Simulation summary

La2Sc2Ge2O (space group I4/mmm) by DFT-r2SCAN => minimum Sc–O interatomic distance 2.16 Å, minimum La–O interatomic distance 2.85 Å, minimum Sc–Ge interatomic distance 2.93 Å
YCoIn (space group C2/m) by DFT-r2SCAN => closest Co–Co contact distance 2.31 Å, minimum Co–In interatomic distance 2.65 Å, minimum Y–Co interatomic distance 2.70 Å
beta-VO(PO4) by DFT-r2SCAN => minimum P–O interatomic distance 1.53 Å, minimum V–O interatomic distance 1.57 Å
MnCu2Zn (space group Fm-3m) by DFT-r2SCAN => minimum Cu–Zn interatomic distance 2.55 Å, minimum Mn–Cu interatomic distance 2.55 Å